cubic Fe₃WO₆ [Pa3̄, no. 205] by r2SCAN+U -> density ρ 5.89 g cm⁻³, energy above the lowest-energy combination of other phases 34 meV atom⁻¹
orthorhombic Zr₇Mn₂Ru₂AlO₂ (110) surface [Imm2, no. 44] by DFT (r2SCAN) -> γ_surf 2.0 J m⁻²